First-principles data

| Formula | Symmetry | Theory | Remark | Magnetic moment [μB per atom] |
|---|---|---|---|---|
| VAg2As2 | C2/m | r2SCAN+rVV10 | the magnetic order is undecided | 0.01 |
| Sr<sub>3</sub>WCr<sub>2</sub>MnCu<sub>2</sub> | No. 164 | r²SCAN | - | 0.00 |
| LiFeAl<sub>3</sub>As<sub>4</sub> | No. 160 | r²SCAN | - | 0.00 |
| CuAuCrO<sub>5</sub> | No. 33 | r2SCAN+U | the magnetic order is undecided | 0.06 |
| cubic perovskite BaMoO<sub>3</sub> | - | vdW-DF3-opt2 | - | 0.00 |
| GaGeSb | No. 51 | r2SCAN+rVV10 | - | 0.00 |
| FeCrO<sub>3</sub> | No. 148 | r2SCAN+U | - | 0.40 |
| ScCoRhSn | F-43m | r²SCAN | - | 0.00 |